## SrNdGaO4 in I4mm, #107
r2SCAN meta-GGA results
remark: 4f moments left out
net magnetic moment μ: 0.00 μB/atom

## SiO2: α-quartz with 1 N and 3 H added, in charge state +1, structure 71cc8b
r2SCAN meta-GGA results
E_rel (start = 0): -1.05 eV

## Ba2GeSi in Pmmn, #59
GGA-PBE results
calculated bandgap energy: 0.00 eV

## α-Zn3P2 in P42/nmc, #137, start: r²SCAN
GW (G₀W₀@r²SCAN) results
calculated bandgap energy: 1.21 eV
observed: band gap 1.5 eV (300 K, direct)

## NaYPo2 in R-3m, #166, H at an interstitial site (H_i)
the study of a defect (r²SCAN+rVV10, against HSE06's band edges) results
energy of formation of the defect with the Fermi energy at the gap centre, in the growth limit that favours it: 1.40 eV

## V4ZnGe2Si in I4/mcm, #140
r2SCAN meta-GGA results
theoretical density: 6.65 g cm⁻³
E_hull (compound itself excluded from the hull): 34 meV/atom
cohesive energy: 4.46 eV atom⁻¹
density of states at the Fermi energy: 0.43 per eV per atom

## Na4Mg3Sb2O10 in C2, #5
r2SCAN meta-GGA results
E_form: -2.19 eV atom⁻¹

## Ca3Be4Zn2As6 in C2/m, #12
r²SCAN+rVV10 results
theoretical density: 4.40 g cm⁻³
E_hull (compound itself excluded from the hull): 12 meV/atom
cohesive energy: 3.70 eV atom⁻¹